With PBE, we obtain for the Rh-Cu-Al compound RhCuAl4 (Cmmm) (pressurized to 15 GPa) a calculated band gap of 0.00 eV.